Simulation summary

Formula; Space group; Case; Theory; Remark; E_form [eV per atom]
GaCoMgO4; #74; -; PBE+U; -; -2.19
Al8P3As5; Cm; Cm order with 46% unlike pairs; WC; doubtful: it includes the strain energy of another functional's geometry; -0.50
ZnSnPAs; R3m; -; WC; doubtful: it includes the strain energy of another functional's geometry; -0.10
Ga3AlAu4O8; #164; -; MACE-MPA-0 (machine-learned potential); -; -1.46
FeNi; #166; -; vdW-DF2; -; -0.01
PbTiSr2O6; #225; -; LAK; -; -2.68
Al3Ti3C5; #194; -; r²SCAN+SOC; -; -0.65
HfSi2; #70; -; GGA-PBEsol; -; -0.62